Calculated properties

According to DFT-PBE, InZn₂Co₉ (I4mm) has a formation energy from the elements of 0.13 eV atom⁻¹.

At the LAK level, HgZn4Te5 (I-4) (remark: doubtful: it includes the strain energy of another functional's geometry) shows a formation energy from the elements of -0.48 eV atom⁻¹.

According to DFT (LDA), SnMoSe4 (P2/m) has a formation energy from the elements of -0.35 eV atom⁻¹.

According to vdW-DF-cx, IrNb₃ (Pm-3n) (remark: doubtful: it includes the strain energy of another functional's geometry) has a formation energy from the elements of -0.42 eV atom⁻¹.

At the DFT-PBEsol level, BaSb₂ (Cmmm) shows a formation energy from the elements of -0.70 eV atom⁻¹.

According to DFT (LDA), InAl₂Y₃N₆ (P31m) (remark: doubtful: it includes the strain energy of another functional's geometry) has a formation energy from the elements of -1.35 eV atom⁻¹.

According to PET-OMat-S (machine-learned potential), Li₄GeSiS₆ (Cm) has a formation energy from the elements of -0.99 eV atom⁻¹.

At the AM05 level, 27R-SiC shows a formation energy from the elements of -0.26 eV atom⁻¹. Experimentally, SiC (phase not stated) has a formation enthalpy of -15 kcal/mol (298 K).

According to DFT-PBEsol, SnZnMgSe₄ (Aem2) has a formation energy from the elements of -0.64 eV atom⁻¹.

According to DFT-PBEsol, YCaPS (P4/mmm) has a formation energy from the elements of -1.90 eV atom⁻¹.

At the DFT-PBE level, NbS2 (I41/amd) shows a formation energy from the elements of -0.97 eV atom⁻¹. Measurements on NbS2 (phase not stated) find a formation enthalpy of -356 kJ/mol, or -1.23 eV/atom (298.15 K).

At the PET-OMat-S (machine-learned potential) level, Ni₃HfSi₃Ge (Pm) shows a formation energy from the elements of -0.39 eV atom⁻¹.

At the DFT-PBEsol level, Zn₄Ni₅Si (P4/mmm) (remark: doubtful: it includes the strain energy of another functional's geometry) shows a formation energy from the elements of -0.31 eV atom⁻¹.

According to PBE+U, MnNa₂GeO₄ (Pc) has a formation energy from the elements of -2.12 eV atom⁻¹.

At the SCAN level, Al₂FeBi₃O₉ (P4/mmm) (remark: doubtful: it includes the strain energy of another functional's geometry) shows a formation energy from the elements of -1.85 eV atom⁻¹.

At the DFT-PBEsol level, MoNi₆Si₆ (P6/mmm) (remark: doubtful: it includes the strain energy of another functional's geometry) shows a formation energy from the elements of -0.56 eV atom⁻¹.

At the DFT-PBE level, SnAgF₆ (P-1) shows a formation energy from the elements of -1.93 eV atom⁻¹.

At the DFT-PBEsol level, In₅Sb₄As (R3m) shows a formation energy from the elements of -0.09 eV atom⁻¹.

At the DFT-PBE level, MgCd₂Se₃ (P3m1) (remark: doubtful: it includes the strain energy of another functional's geometry) shows a formation energy from the elements of -0.82 eV atom⁻¹.

At the MACE-MPA-0 (machine-learned potential) level, NbHfC₂ (Fd-3m) shows a formation energy from the elements of -0.81 eV atom⁻¹.

According to DFT-r2SCAN, RuSnSe₄ (Cmmm) (remark: doubtful: it includes the strain energy of another functional's geometry) has a formation energy from the elements of -0.12 eV atom⁻¹.

At the DFT-PBE level, Au₃NaO₂ (P-3m1) shows a formation energy from the elements of -0.26 eV atom⁻¹.

At the DFT (LDA) level, AgAu (P-6m2) shows a formation energy from the elements of -0.03 eV atom⁻¹. Experimentally, Ag0.5Au0.5 (alloy, Fm-3m) has a formation enthalpy of -0.95 kcal/mol (solid solution).

At the PET-MAD-S 1.6 (machine-learned potential) level, SnPtAlLi (F-43m) shows a formation energy from the elements of -0.55 eV atom⁻¹.

According to DFT-PBE, SrMgFeH6 (F-43m) has a formation energy from the elements of -0.35 eV atom⁻¹.

At the PBE+D3 level, Sn₂GeSiO₈ (C2) (remark: doubtful: it includes the strain energy of another functional's geometry) shows a formation energy from the elements of -1.76 eV atom⁻¹.

At the DFT-PBEsol level, CuCdH₂F₂ (Cmmm) (remark: doubtful: it includes the strain energy of another functional's geometry) shows a formation energy from the elements of -0.74 eV atom⁻¹.

According to DFT-PBE, α-CsSnI3 (Pm-3m) has a formation energy from the elements of -1.08 eV atom⁻¹.

According to DFT-PBE, Zr7NbN8 (C2/m) (remark: doubtful: it includes the strain energy of another functional's geometry) has a formation energy from the elements of -1.64 eV atom⁻¹.

According to DFT-PBEsol, CSi₅ (I-4m2) has a formation energy from the elements of 0.23 eV atom⁻¹.

According to DFT-r2SCAN, V₂GeSi₃ (C2) has a formation energy from the elements of -0.32 eV atom⁻¹.

According to DFT-r2SCAN, GaY₃O₆ (R3) (remark: doubtful: it includes the strain energy of another functional's geometry) has a formation energy from the elements of -3.38 eV atom⁻¹.